PbHg3CdZn4Sn3O16 (space group P1) / an optimally tuned hybrid (PBE-based) / tuned share of exact exchange at short range 24.5 % / spread of the Wannier function that it's tuned on 1.01 Å²
PbTi3O7 (space group P21/m, #11) / an optimally tuned hybrid (PBE-based) / tuned share of exact exchange at short range 19.1 % / spread of the Wannier function that it's tuned on 2.07 Å²